Computed values

When La4RhInGe4 in C2/m is calculated with r²SCAN, the shear modulus μ is 35.1 GPa, the Young's modulus E is 90.4 GPa, the negative ratio of transverse to axial strain is 0.29, the crystal density is 7.11 g/cm3, the incompressibility K is 68.2 GPa and the elastic anisotropy index Aᵁ is 0.91.
When Ti3TeS8 in R-3m is calculated with r2SCAN+rVV10, the shear modulus μ is 21.7 GPa, the Young's modulus E is 54.7 GPa, the negative ratio of transverse to axial strain is 0.26, the crystal density is 3.43 g/cm3, the incompressibility K is 28.4 GPa and the elastic anisotropy index Aᵁ is 10.
We ran r2SCAN+U on Tutton salt Rb2Co(SeO4)2·6H2O and found that its shear modulus μ is 9.1 GPa, its Young's modulus E is 24.5 GPa, its negative ratio of transverse to axial strain is 0.34, its crystal density is 2.87 g/cm3, its incompressibility K is 25.8 GPa and its elastic anisotropy index Aᵁ is 0.77.
When Cu3VSe2S2 in Cmm2 is calculated with r²SCAN, the shear modulus μ is 26.0 GPa, the Young's modulus E is 64.9 GPa, the negative ratio of transverse to axial strain is 0.25, the crystal density is 4.68 g/cm3, the incompressibility K is 43.4 GPa and the elastic anisotropy index Aᵁ is 0.31.
When GdPtSb in F-43m is calculated with r²SCAN, the shear modulus μ is 48.6 GPa, the Young's modulus E is 126 GPa, the negative ratio of transverse to axial strain is 0.30, the crystal density is 10.8 g/cm3, the incompressibility K is 105 GPa and the elastic anisotropy index Aᵁ is 0.02.
We ran r²SCAN on Sr2RuCuN in P4/mmm and found that its shear modulus μ is 38.0 GPa, its Young's modulus E is 96.8 GPa, its negative ratio of transverse to axial strain is 0.27, its crystal density is 5.42 g/cm3, its incompressibility K is 62.7 GPa and its elastic anisotropy index Aᵁ is 3.0.
We ran r2SCAN+rVV10 on Y3SnSe2 in Immm and found that its shear modulus μ is 45.2 GPa, its Young's modulus E is 112 GPa, its negative ratio of transverse to axial strain is 0.24, its crystal density is 5.81 g/cm3, its incompressibility K is 72.4 GPa and its elastic anisotropy index Aᵁ is 1.1.
We ran r²SCAN on Ca6Ag2Zn in Fmmm and found that its shear modulus μ is 14.6 GPa, its Young's modulus E is 37.2 GPa, its negative ratio of transverse to axial strain is 0.27, its crystal density is 3.14 g/cm3, its incompressibility K is 27.4 GPa and its elastic anisotropy index Aᵁ is 0.03.
We ran r²SCAN on Sc5Al2As in I4/mcm and found that its shear modulus μ is 47.7 GPa, its Young's modulus E is 118 GPa, its negative ratio of transverse to axial strain is 0.23, its crystal density is 3.57 g/cm3, its incompressibility K is 73.6 GPa and its elastic anisotropy index Aᵁ is 0.79.
We ran r²SCAN on Hf2Ni2Ir4B in I4/mmm and found that its shear modulus μ is 111 GPa, its Young's modulus E is 292 GPa, its negative ratio of transverse to axial strain is 0.31, its crystal density is 16.8 g/cm3, its incompressibility K is 261 GPa and its elastic anisotropy index Aᵁ is 0.13.
When VFe4Pt5 in P4/mmm is calculated with r²SCAN, the shear modulus μ is 100 GPa, the Young's modulus E is 262 GPa, the negative ratio of transverse to axial strain is 0.31, the crystal density is 14.9 g/cm3, the incompressibility K is 225 GPa and the elastic anisotropy index Aᵁ is 0.77.
When CuSO3 in C2/m is calculated with r2SCAN+rVV10, the shear modulus μ is 16.0 GPa, the Young's modulus E is 41.1 GPa, the negative ratio of transverse to axial strain is 0.29, the crystal density is 3.63 g/cm3, the incompressibility K is 24.4 GPa and the elastic anisotropy index Aᵁ is 3.3.
We ran r²SCAN on ordered Zr0.75Ti0.25Co2 in R3m and found that its shear modulus μ is 77.6 GPa, its Young's modulus E is 202 GPa, its negative ratio of transverse to axial strain is 0.30, its crystal density is 8.06 g/cm3, its incompressibility K is 168 GPa and its elastic anisotropy index Aᵁ is 0.20.
We ran r²SCAN on Pd4AuGa in Cmmm and found that its shear modulus μ is 34.0 GPa, its Young's modulus E is 95.6 GPa, its negative ratio of transverse to axial strain is 0.41, its crystal density is 12.6 g/cm3, its incompressibility K is 166 GPa and its elastic anisotropy index Aᵁ is 5.5.
When Ba3InN in C2/m is calculated with r2SCAN+rVV10, the shear modulus μ is 8.1 GPa, the Young's modulus E is 21.5 GPa, the negative ratio of transverse to axial strain is 0.33, the crystal density is 5.10 g/cm3, the incompressibility K is 20.8 GPa and the elastic anisotropy index Aᵁ is 4.5.
We ran r²SCAN on La4Cu3O4Se4 in I-42m and found that its shear modulus μ is 37.9 GPa, its Young's modulus E is 97.4 GPa, its negative ratio of transverse to axial strain is 0.28, its crystal density is 6.52 g/cm3, its incompressibility K is 72.3 GPa and its elastic anisotropy index Aᵁ is 0.62.
We ran r²SCAN on CuCoTe4 in C2/m and found that its shear modulus μ is 28.0 GPa, its Young's modulus E is 70.8 GPa, its negative ratio of transverse to axial strain is 0.26, its crystal density is 7.41 g/cm3, its incompressibility K is 49.4 GPa and its elastic anisotropy index Aᵁ is 0.46.
We ran r²SCAN on La2Zn3InAl4 in P-4m2 and found that its shear modulus μ is 51.3 GPa, its Young's modulus E is 125 GPa, its negative ratio of transverse to axial strain is 0.22, its crystal density is 5.57 g/cm3, its incompressibility K is 74.8 GPa and its elastic anisotropy index Aᵁ is 0.31.
When ordered WTe0.5Se1.5 in P3m1 is calculated with r2SCAN+rVV10, the shear modulus μ is 37.2 GPa, the Young's modulus E is 89.4 GPa, the negative ratio of transverse to axial strain is 0.20, the crystal density is 9.29 g/cm3, the incompressibility K is 39.0 GPa and the elastic anisotropy index Aᵁ is 3.7.
In the lab, MnGeN2 (Pna21) shows a density of 5.15 g/cm³ (MgGeN2 type, orthorhombic, hydrostatic displacement in CCl4). We ran r²SCAN on MnGeN2 in Pna21 and found that its shear modulus μ is 75.9 GPa, its Young's modulus E is 198 GPa, its negative ratio of transverse to axial strain is 0.30, its crystal density is 5.46 g/cm3, its incompressibility K is 167 GPa and its elastic anisotropy index Aᵁ is 0.10.
When Pd9AlSn2 in P4/mmm is calculated with r²SCAN, the shear modulus μ is 50.2 GPa, the Young's modulus E is 137 GPa, the negative ratio of transverse to axial strain is 0.37, the crystal density is 10.9 g/cm3, the incompressibility K is 171 GPa and the elastic anisotropy index Aᵁ is 1.4.
We ran r²SCAN on LaOs4As12 in Im-3 and found that its shear modulus μ is 90.2 GPa, its Young's modulus E is 224 GPa, its negative ratio of transverse to axial strain is 0.24, its crystal density is 9.47 g/cm3, its incompressibility K is 145 GPa and its elastic anisotropy index Aᵁ is 0.05.
When Ba2In7Sn in P-4m2 is calculated with r²SCAN, the shear modulus μ is 16.0 GPa, the Young's modulus E is 42.4 GPa, the negative ratio of transverse to axial strain is 0.32, the crystal density is 6.46 g/cm3, the incompressibility K is 39.8 GPa and the elastic anisotropy index Aᵁ is 1.7.
We ran r²SCAN on La2Ga3Ge in Pmm2 and found that its shear modulus μ is 57.8 GPa, its Young's modulus E is 138 GPa, its negative ratio of transverse to axial strain is 0.19, its crystal density is 6.58 g/cm3, its incompressibility K is 74.3 GPa and its elastic anisotropy index Aᵁ is 0.15.